{"compound": "Sr2RhZn4Ga3", "space_group": "P-4m2", "method": "r²SCAN", "⟨q_Bader⟩(Sr) [e]": 1.37, "⟨q_Bader⟩(Rh) [e]": -0.81, "⟨q_Bader⟩(Zn) [e]": -0.18, "⟨q_Bader⟩(Ga) [e]": -0.41}
{"compound": "Sc₈C₄N", "space_group": "R-3m", "method": "r²SCAN", "⟨q_Bader⟩(Sc) [e]": 1.49, "⟨q_Bader⟩(C) [e]": -2.25, "⟨q_Bader⟩(N) [e]": -2.00}
{"compound": "Pd₃SbO₈", "space_group": "R-3m", "method": "r²SCAN", "⟨q_Bader⟩(Pd) [e]": 1.41, "⟨q_Bader⟩(Sb) [e]": 2.92, "⟨q_Bader⟩(O) [e]": -0.89}
{"compound": "C₁₆H₁₄CuIN₂S₃", "space_group": "P-1", "method": "r2SCAN+rVV10", "⟨q_Bader⟩(N) [e]": -1.33, "⟨q_Bader⟩(H) [e]": 0.08, "⟨q_Bader⟩(Cu) [e]": 0.57, "⟨q_Bader⟩(C) [e]": 0.06, "⟨q_Bader⟩(S) [e]": 0.19, "⟨q_Bader⟩(I) [e]": -0.57}